Computed values

PET-OMat-S (machine-learned potential) gives Fe4Co3PtB4 (Amm2) a formation energy from the elements of -0.23 eV per atom.